Calculations on Nb$_2$Rh$_3$In$_2$ in R$\bar{3}$m with r²SCAN yield a magnetic moment per atom of 0.17 μB/atom. With r²SCAN, we obtain for Rh$_3$Al in P6$_3$/mmc a per-atom electron population of the occupied Rh(4d) states of 8.3, a band center ε_4d − E$_F$ of occupied Rh states of -2.80 eV, a per-atom electron population of the occupied Al(3p) states of 2.1 and a band center ε_3p − E$_F$ of occupied Al states of -3.97 eV. With r²SCAN, we obtain for ScTaB$_3$ in Cmcm a d$_{NN}$(B–B) of 1.79 Å, a shortest Ta–B distance of 2.42 Å and a shortest Sc–B distance of 2.48 Å. Calculations on ZrFe$_6$Sn$_6$ in P6/mmm with r²SCAN yield an average net Bader charge per Zr atom of 1.31 e, an average net Bader charge per Fe atom of 0.02 e and an average net Bader charge per Sn atom of -0.24 e. Calculations on Li$_2$ScTiS$_4$ in P2/m with r²SCAN yield a volume of 17.1 Å3/atom. With r²SCAN, we obtain for C14 LuRu$_2$ a d$_{NN}$(Ru–Ru) of 2.51 Å and a shortest Lu–Ru distance of 3.05 Å. Calculations on Cs3LiI4 in Cmcm with r2SCAN+rVV10 yield a shortest Li–I distance of 2.82 Å and a shortest Cs–I distance of 3.77 Å. Calculations on Hf$_2$Pd$_2$Ge in P4/mbm with r²SCAN yield an average net Bader charge per Hf atom of 1.74 e, an average net Bader charge per Pd atom of -1.43 e and an average net Bader charge per Ge atom of -0.61 e. Calculations on Sr$_2$YAg$_5$S$_6$ in C2/m with r2SCAN shifted to the HSE06 gap yield a calculated excess of the optical onset over the energy gap of 0.08 eV, a photon energy at which the direct absorption coefficient reaches 10 μm⁻¹ of 3.19 eV, a direct optical absorption coefficient α at λ = 589 nm of 0.00 per μm and a theoretical maximum power conversion efficiency of a 0.5 μm thick solar cell from direct absorption of 13.5 %. With r2SCAN+U, we obtain for Na$_2$MnGeF$_6$ in R3 a d ln M/d ln V of 0.00 and a bulk modulus B of 47.1 GPa. With HSE06, we obtain for Ge$_2$IBr$_3$ in C2/m a calculated band gap of 2.73 eV. Calculations on CuScSnSe3 in Pnma with HSE06 yield a calculated band gap of 2.02 eV.